freestanding Hf₀.₅Zr₀.₅O₂ membrane with (101) faces and 5 cation layers, derived from the tetragonal P42/nmc polymorph, indices based on a 3.6 × 3.6 × 5.2 Å unit cell, layered Hf/Zr ordering, 1 adsorbed NH₃ per face, 45 Å² surface cell; r2SCAN+rVV10 (remark: not checked against measurements; it may have no barrier to the lower form; sensitive to the arrangement of H; only metastable); mean bond length of NH3 bound to 1 cation (at the face with the higher vacuum level): 2.31 Å; mean Bader charge of NH3 bound to 1 cation (at the face with the higher vacuum level): 0.08 e; mean bond length of O bound to 2 cations (at the face with the higher vacuum level): 2.05 Å; mean Bader charge of O bound to 2 cations (at the face with the higher vacuum level): -1.31 e; mean bond length of O bound to 3 cations (at the face with the higher vacuum level): 2.16 Å; mean Bader charge of O bound to 3 cations (at the face with the higher vacuum level): -1.34 e
substrate-free cubic CeO₂ film (Fm-3m fluorite phase, (110) orientation, 8 cation layers), each surface carrying 1 added NH₃ per 42 Å²; r2SCAN+rVV10 (remark: not checked against measurements); mean bond length of NH3 bound to 1 cation (at the surface): 2.75 Å; mean Bader charge of NH3 bound to 1 cation (at the surface): 0.03 e; mean bond length of O bound to 3 cations (at the surface): 2.31 Å; mean Bader charge of O bound to 3 cations (at the surface): -1.17 e
a free-standing (101) film of 6 cation layers cut from rutile (P42/mnm) TiO2, 2×1 cell, with 2 NH3 taken up on each face per 50 Å² cell; r2SCAN+rVV10 (remark: not checked against measurements); mean bond length of NH3 bound to 1 cation (at the surface): 2.20 Å; mean Bader charge of NH3 bound to 1 cation (at the surface): 0.09 e; mean bond length of O bound to 2 cations (at the surface): 1.87 Å; mean Bader charge of O bound to 2 cations (at the surface): -1.14 e; mean bond length of O bound to 3 cations (at the surface): 2.01 Å; mean Bader charge of O bound to 3 cations (at the surface): -1.21 e
Pca2_1 ZrO₂ (111) slab in vacuum (5 cation layers), c as the polar axis, uptake of 1 NH₃ per surface in a 46 Å² cell; r2SCAN+rVV10 (remark: not checked against measurements); mean bond length of NH3 bound to 1 cation (at the polarization's positive face): 2.36 Å; mean Bader charge of NH3 bound to 1 cation (at the polarization's positive face): 0.06 e; mean bond length of O bound to 2 cations (at the polarization's positive face): 2.05 Å; mean Bader charge of O bound to 2 cations (at the polarization's positive face): -1.31 e; mean bond length of O bound to 3 cations (at the polarization's positive face): 2.14 Å; mean Bader charge of O bound to 3 cations (at the polarization's positive face): -1.34 e
a free-standing (001) film of 6 cation layers cut from polar orthorhombic (Pca21) HfO2, polar axis c, with 2 NH3 taken up on each face per 26 Å² cell, faces named by its polarization as cut; r2SCAN+rVV10 (remark: not checked against measurements; the film left that phase as it relaxed, and what it became depends on the search); mean bond length of NH3 bound to 1 cation (at the polarization's positive face): 2.32 Å; mean Bader charge of NH3 bound to 1 cation (at the polarization's positive face): 0.05 e; mean bond length of O bound to 2 cations (at the polarization's positive face): 2.03 Å; mean Bader charge of O bound to 2 cations (at the polarization's positive face): -1.29 e; mean bond length of O bound to 4 cations (at the polarization's positive face): 2.19 Å; mean Bader charge of O bound to 4 cations (at the polarization's positive face): -1.35 e
wurtzite ZnO (101̄0) slab model (space group P63mc, 6 cation layers, no substrate), (2×1) cell, 1 NH₃(ads)/34 Å² on each side; r2SCAN+rVV10 (remark: not checked against measurements; sensitive to the arrangement of H); mean bond length of NH3 bound to 1 cation (at the face with the lower vacuum level): 2.06 Å; mean Bader charge of NH3 bound to 1 cation (at the face with the lower vacuum level): 0.09 e; mean bond length of O bound to 3 cations (at the face with the lower vacuum level): 1.92 Å; mean Bader charge of O bound to 3 cations (at the face with the lower vacuum level): -1.25 e; mean bond length of O bound to 4 cations (at the face with the lower vacuum level): 1.97 Å; mean Bader charge of O bound to 4 cations (at the face with the lower vacuum level): -1.26 e